Calculated properties

Calculations on tetragonal ordered Hf₂TiSi₀.₅Ge₀.₅O₈ in #115 with r2SCAN yield a CBM effective mass of 1.76 m₀. Calculations on tetragonal GaBiO₃ in #140 (same cell size and shape as BiAlO₃) with r2SCAN yield a CBM effective mass of 0.25 m₀. Calculations on rutile titanium dioxide with mBJ (remark: doubtful) yield a CBM effective mass of 0.86 m₀. When TiO2 (anatase, I41/amd) is measured, the electron mass is 1 m_e (single crystal). With PBE, we obtain for Mg3AlGaO6 in R3m a CBM effective mass of 0.33 m₀. With PBEsol, we obtain for monoclinic Al₄GaYN₆ in #8 a CBM effective mass of 0.27 m₀. Calculations on trigonal AlGa₂P₂As in #156 ((0001) in-plane biaxial strain of -3.6%) with PBE yield a CBM effective mass of 0.34 m₀. With GLLB-SC, we obtain for monoclinic ordered Ga₀.₂₅Al₀.₇₅As₀.₂₅Sb₀.₇₅ in #8 (under biaxial strain of +2% in the (100) plane, other dimensions fixed) a CBM effective mass of 0.07 m₀. Calculations on rhombohedral Ga₂Y₃N₅ in #166 with PBE yield a CBM effective mass of 0.27 m₀.